Crystal	System	Method	Remark	Result
AlInSSe$_2$ in a single α-In$_2$Se$_3$-type layer with bottom-up stacking Se, Al, S, In, Se	reversed polarity (4-fold metal at top), cell clamped to the polar one (4-fold metal at bottom)	HSE06 on r²SCAN+rVV10 geometries	not checked against measurements	relative energy with respect to the polar structure 283.50 meV per 5-atom cell; electrostatic potential offset of the upper vacuum from the lower vacuum 1.801 V
single-layer α-In$_2$Se$_3$-structured In$_2$Se$_2$Te with atomic planes Se/In/Te/In/Se from the bottom up	octahedral cations and centred inner anion in AbCaB order, at the ferroelectric lattice	HSE06 on r²SCAN+rVV10 geometries	not checked against measurements; rough at this method's coarser settings	relative energy with respect to the polar structure 114.01 meV per 5-atom cell